First-principles data

## MnPtGeO6 (space group P-31c)
r2SCAN+U results
electric field gradient V_zz at Mn: -0.039 ×10²¹ V/m²
asymmetry parameter of the electric field gradient at Mn: 0.00
magnitude of the Mn quadrupole coupling constant: 0.313 MHz
max. NQR freq. (Mn): 0.094 MHz
electric field gradient V_zz at Ge: 0.79 ×10²¹ V/m²
asymmetry parameter of the electric field gradient at Ge: 0.00

## monoclinic AgF6SrZn (space group C2/c)
DFT-r2SCAN results
electric field gradient V_zz at Zn: 3.43 ×10²¹ V/m²
asymmetry parameter of the electric field gradient at Zn: 0.26
magnitude of the Zn quadrupole coupling constant: 10.1 MHz
max. NQR freq. (Zn): 2.99 MHz

## vacancy-ordered double perovskite Cs2I6Zr
r2SCAN+rVV10 results
electric field gradient V_zz at Cs: 0.00 ×10²¹ V/m²
electric field gradient V_zz at Zr: 0.00 ×10²¹ V/m²
electric field gradient V_zz at I: 19.1 ×10²¹ V/m²
asymmetry parameter of the electric field gradient at I: 0.00
magnitude of the I quadrupole coupling constant: 319 MHz
max. NQR freq. (I): 95.6 MHz

## tetragonal Co3Ge4NiY2 (space group P-4m2)
DFT-r2SCAN results
electric field gradient V_zz at Y: 2.42 ×10²¹ V/m²
asymmetry parameter of the electric field gradient at Y: 0.22
electric field gradient V_zz at Ni: -0.87 ×10²¹ V/m²
asymmetry parameter of the electric field gradient at Ni: 0.00
magnitude of the Ni quadrupole coupling constant: 3.40 MHz
max. NQR freq. (Ni): 1.70 MHz

## monoclinic FO4PaSi (space group C2/m)
DFT-r2SCAN results
electric field gradient V_zz at Pa: 16.0 ×10²¹ V/m²
asymmetry parameter of the electric field gradient at Pa: 0.45
electric field gradient V_zz at Si: 1.94 ×10²¹ V/m²
asymmetry parameter of the electric field gradient at Si: 0.50
electric field gradient V_zz at F: 4.47 ×10²¹ V/m²
asymmetry parameter of the electric field gradient at F: 0.17

## orthorhombic Ga2NiSr2Zn (space group Ibam)
DFT-r2SCAN results
electric field gradient V_zz at Sr: 1.61 ×10²¹ V/m²
asymmetry parameter of the electric field gradient at Sr: 0.09
magnitude of the Sr quadrupole coupling constant: 11.9 MHz
max. NQR freq. (Sr): 1.98 MHz
electric field gradient V_zz at Zn: -0.66 ×10²¹ V/m²
asymmetry parameter of the electric field gradient at Zn: 0.26

## rhombohedral Cu2Ga4NiY (space group R-3m)
DFT-r2SCAN results
electric field gradient V_zz at Cu: -0.07 ×10²¹ V/m²
asymmetry parameter of the electric field gradient at Cu: 0.00
magnitude of the Cu quadrupole coupling constant: 0.388 MHz
max. NQR freq. (Cu): 0.194 MHz

## monoclinic FeKO8Tc2 (space group C2/m)
r2SCAN+U results
electric field gradient V_zz at K: -2.70 ×10²¹ V/m²
asymmetry parameter of the electric field gradient at K: 0.03
magnitude of the K quadrupole coupling constant: 3.94 MHz
max. NQR freq. (K): 1.97 MHz
electric field gradient V_zz at Fe: -14.1 ×10²¹ V/m²
asymmetry parameter of the electric field gradient at Fe: 0.90